We ran r2SCAN on HfGeC6 (space group P63mc) and found that its ΔE_f is 0.82 eV per atom.

We ran r²SCAN+rVV10 on CrVO2(OH)2 (space group Pm) and found that its ΔE_f is -2.01 eV per atom.

We ran r²SCAN+rVV10 on CsHoCoSe3 (space group Cmcm) and found that its ΔE_f is -1.47 eV per atom.

We ran optB86b-vdW on AlS3O9Cl3 (space group P-3) and found that its ΔE_f is -1.39 eV per atom.

We ran r2SCAN on Hf2Nb3Cu2 (space group P4/nmm) and found that its ΔE_f is -0.08 eV per atom.

When YZr3Ni5Sb5 (space group P1) is calculated with r2SCAN, the ΔE_f is -0.78 eV per atom.

We ran r2SCAN on WAs6O12 (space group R-3) and found that its ΔE_f is -1.38 eV per atom.

We ran r2SCAN on Al2WCN2 (space group R3m) and found that its ΔE_f is -0.69 eV per atom.

When Sr2LaAlGe2O9 (space group C2/c) is calculated with r2SCAN, the ΔE_f is -2.85 eV per atom.

We ran HSE06 on Ba4HfTi3O12 (space group I4mm) and found that its ΔE_f is -3.28 eV per atom.

We ran r²SCAN+rVV10 on PbGe2I6 (space group R-3) and found that its ΔE_f is -0.44 eV per atom.

We ran r2SCAN on B4As3P (space group Pmn2_1) and found that its ΔE_f is -0.18 eV per atom.

When CdV4O11 (space group C2/m) is calculated with r2SCAN, the ΔE_f is -2.36 eV per atom.

We ran r2SCAN on RaPbO3 (space group I4/mcm) and found that its ΔE_f is -1.84 eV per atom.

We ran r2SCAN on CuHg2AlS4 (space group I-4) and found that its ΔE_f is -0.59 eV per atom.

We ran r²SCAN+rVV10 on Cu2HgGeSeS3 (space group Cm) and found that its ΔE_f is -0.36 eV per atom.